Computed values

Q: What does LAK ΔSCF on r2SCAN geometries give for an O atom (neighbours Zn at 1.91 Å (which has 3 O), In at 2.00 Å (4 O), In at 2.13 Å (5 O); 2.77 Å from the defect) at an O vacancy holding one H (charge +1; as H on metal; the missing O was bonded to 1 In, 1 Ga and 2 Zn; nearest metals Ga at 1.9 Å, Zn at 2.4 Å, Zn at 2.5 Å, In at 2.8 Å and Ga at 3.3 Å) in amorphous phase of InGaZnO<sub>4</sub> (270 K/ps quench) (remark: not checked against measurements; a learned potential made the glass; without the cell's charged background, about 0.2 eV higher per unit of positive charge)?
A: The core-level O 1s binding-energy shift (relative to its element's mean in the defect-free film) is -0.07 eV.

Q: What does r2SCAN ΔSCF give for a P dopant on an O site in α-Al<sub>2</sub>O<sub>3</sub> (charge -1, atom: O with 4 Al at 1.79 to 2.16 Å, 2.8 Å from the defect) (remark: such values missed their lab check)?
A: The core-level O 1s binding-energy shift (relative to the perfect crystal) is -1.13 eV, the initial-state part of the O 1s shift (relative to the perfect crystal) is -0.92 eV and the final-state (screening) part of the O 1s shift (relative to the perfect crystal) is -0.21 eV.

Task: estimate the r2SCAN ΔSCF on HSE06 geometries result for an O atom (bonded to 3 Al at 1.75 to 2.14 Å; 3.6 Å from the defect's centre; 1.2 Å into the amorphous Al2O3 from the interface) at interstitial H (charge -1; 0.5 Å into the amorphous Al2O3 from the interface) in a stack of a-Al<sub>2</sub>O<sub>3</sub> on a-SiO<sub>2</sub> (remark: atoms' shifts narrowly missed their lab check; one small model of the interface; includes a wider rearrangement of the stack).
Answer: core-level O 1s binding-energy shift (relative to the mean line inside the amorphous Al2O3 without the defect) -0.69 eV

Q: What does HSE06 ΔSCF on r2SCAN geometries give for a Ge dopant on a Si site neighboring an Al dopant on a Si site in α-quartz SiO<sub>2</sub> (charge -1, atom: O with 1 Ge at 1.70 Å and 1 Al at 1.74 Å, 1.7 Å from the defect) (remark: such values missed their lab check)?
A: The core-level O 1s binding-energy shift (relative to the perfect crystal) is -2.32 eV.

Task: estimate the HSE06 ΔSCF on r2SCAN geometries result for interstitial Ag in monoclinic HfO2 [P21/c] (charge +3, atom: O with 1 Ag at 1.97 Å and 3 Hf at 2.16 to 2.25 Å, 2.0 Å from the defect) (remark: such values missed their lab check).
Answer: core-level O 1s binding-energy shift (relative to the same site in the perfect crystal) 1.66 eV and core-level O 1s binding-energy shift (relative to the mean over O's sites in the perfect crystal) 1.40 eV

Q: What does r2SCAN ΔSCF give for an O atom (neighbours Ga at 1.87 Å (which has 4 O), Zn at 1.96 Å (4 O), Zn at 2.04 Å (4 O), In at 2.17 Å (5 O)) in amorphous mixed oxide of indium, gallium and zinc in the atomic proportions 3:1:2 (defect-free quenched configuration #1) (remark: not checked against measurements; a learned potential made the glass)?
A: The core-level O 1s binding-energy shift (relative to its element's mean in the defect-free film) is 0.67 eV.

Task: estimate the HSE06 ΔSCF result for an O atom (bonded to 3 Al at 1.80 to 1.89 Å; 2.6 Å from the defect's centre; 1.2 Å into the amorphous Al2O3 from the interface at the N face (000-1) of Al0.25Ga0.75N) at an O vacancy (charge +2; 2.9 Å into the amorphous Al2O3 from the interface at the N face (000-1) of Al0.25Ga0.75N) in a stack of Al<sub>2</sub>O<sub>3</sub> layer on the (0001) surface of Al<sub>0.25</sub>Ga<sub>0.75</sub>N (remark: atoms' shifts narrowly missed their lab check; one small model of the interface; the glass has partly ordered; includes a wider rearrangement of the stack; atoms move off their sites).
Answer: core-level O 1s binding-energy shift (relative to the mean line inside the amorphous Al2O3 without the defect) 1.64 eV